First-principles data

Task: estimate the r²SCAN result for IrNi4Pt5 (space group P4/mmm, tetragonal).
Answer: ε″ (interband, 3 eV) 13 and ε″ (interband, 5 eV) 5.3

Q: What does r²SCAN give for CoRuVZn (space group F-43m, cubic)?
A: The formation energy from the elements is -0.21 eV atom⁻¹.